Simulation summary

Q: What does LDA (VWN) give for Ag1 Sr2 (Pnnm, no. 58)?
A: The density of states within about 0.2 eV of the Fermi level is 0.670 states/eV per atom.